Calculated properties

Calculations on tetragonal Ta2Mn [#139] with HSE03+SOC yield a density of states within about 0.2 eV of the Fermi level of 0.273 states/eV per atom and a mean Fermi velocity of 7.298 10⁵ m/s. With MACE-MPA-0 (machine-learned potential), we obtain for Sr2AgZn [Fm-3m] a volume of 30.9 Å³/atom.